* La4Ag3Zn [P4/mmm]: r2SCAN meta-GGA lowest zone-center optical phonon frequency (negative if imaginary) 37.06 cm-1